Computed values

Compound & Space group & Functional & Result \\
\hline
Cu5PdSn2 & I4/mmm & PBEsol & DOS near EF (about ±0.4 eV) 0.329 states/eV per atom; maximum zone-centre vibrational frequency of the computational cell 228.5 cm⁻¹; mixing enthalpy with respect to Pm-3m Pd3Sn and Pm-3m Cu3Sn -13.94 meV/atom \\
Ag4AlGe2PbSr2 & C2 & HSE06 & DOS near EF (about ±0.4 eV) 0.282 states/eV per atom; mixing enthalpy with respect to Imm2 SrAg2PbGe and Imm2 SrAg2AlGe -6.374 meV/atom \\